Simulation summary

Task: estimate the HSE result for In2GeS5 (#1).
Answer: lattice constant a 6.258 Å, lattice constant b 6.447 Å, lattice constant c 6.541 Å, density 3.325 g/cm³, mean distance to the nearest neighbour 2.276 Å and mean distance from Ge to its 4 nearest neighbours 2.232 Å

Q: What does r²SCAN give for Cu_P in Ag3PSe4 (#31) (1 out of 4)?
A: The lattice constant a is 7.994 Å, the lattice constant b is 7.151 Å, the lattice constant c is 6.724 Å, the mean distance from the doped site to its 4 nearest neighbours is 2.346 Å and the change in volume per atom is -1.457 %.